| formula | case | method | remark | result |
|---|---|---|---|---|
| Pd in place of one Mo atom 0.6 Å below the Si-terminated Mo3Si(110) surface | - | rev-vdW-DF2 | this method missed its lab check on pure metals | formation energy of substitutional Pd on the Mo site (referenced to the elemental solids) -0.16 eV; energy of segregation from the corresponding site 4.1 Å deep to this site (negative if favorable) -1.41 eV |
| Ta substituted at the Zr position in non-crystalline Zr<sub>41</sub>Si<sub>11</sub>N<sub>48</sub> | average over sites | RPBE on r2SCAN geometries | not checked against measurements; a learned potential made the glass | energy of substitution with Ta and Zr chemical potentials taken from the bulk elements 0.98 eV |
| Mo/Si-terminated tetragonal MoSi<sub>2</sub>(110) with one Mo atom at 0.1 Å depth replaced by Ru | - | r2SCAN+rVV10 on rescaled rev-vdW-DF2 geometries | the same calculation in rev-vdW-DF2 missed its lab check on pure metals | formation energy of substitutional Ru on the Mo site (referenced to the elemental solids) -1.17 eV; energy of segregation from the corresponding site 4.6 Å deep to this site (negative if favorable) -1.58 eV |
| Mo in place of one Co atom in the top plane of the Co/Si-terminated CoSi2(110) surface | - | r2SCAN+rVV10 on rescaled rev-vdW-DF2 geometries | the same calculation in rev-vdW-DF2 missed its lab check on pure metals | energy to replace one cobalt atom with molybdenum, using solid molybdenum and ferromagnetic solid cobalt as reservoirs 1.18 eV |
| Re substituted at the Ru position in non-crystalline Ru<sub>50</sub>Zr<sub>50</sub> | average over sites | PBEsol on r2SCAN geometries | not checked against measurements; a learned potential made the glass | energy of substitution with Re and Ru chemical potentials taken from the bulk elements 0.91 eV |
| one Sb atom filling a single Si vacancy 5.4 Å beneath the Sc-terminated (010) facet of ScSi | c shortest, b longest axis (c < a < b) | RPBE on rescaled rev-vdW-DF2 geometries | the same calculation in rev-vdW-DF2 missed its lab check on pure metals; run without spin, though it may be magnetic | substitution energy E<sub>sub</sub> with SbH<sub>3</sub> gas minus 3/2 H<sub>2</sub> as the Sb reservoir and solid Si as the Si reservoir -0.17 eV |
| single Br_Ti substitution 4.2 Å below the (100) surface of TiN | - | RPBE on rescaled rev-vdW-DF2 geometries | the same calculation in rev-vdW-DF2 missed its lab check on pure metals | energy to replace one titanium atom with bromine, referred to gaseous HBr less half a molecule of H<sub>2</sub> and to solid titanium 9.98 eV |
| Zn-substituted Ru(10-11) (one host atom replaced in the top layer) | - | RPBE on rescaled rev-vdW-DF2 geometries | the same calculation in rev-vdW-DF2 missed its lab check on pure metals | formation energy of substitutional Zn on the Ru site (referenced to the elemental solids) -0.85 eV; energy of segregation from the corresponding site 4.4 Å deep to this site (negative if favorable) -1.31 eV |